Hf2ZrS2Se4 (space group Cm, monoclinic), two-dimensional crystal, 2-layer stack
functional: LDA
ionization potential: 5.8 eV